Calculations on WMo3P6SbAs (space group Cm) with r²SCAN+rVV10 (remark: doubtful: it includes the strain energy of another functional's geometry) yield an energy of mixing from WMo3P6As2 and WMo3P6Sb2 in the Cm structure of 2.648 meV/atom.